First-principles data

Sr4SnTe5 [I4] by HSE → calculated direct gap E_g^dir 2.22 eV, calculated SOC-corrected band gap 2.10 eV, calculated lowest direct energy gap with spin–orbit effects 2.15 eV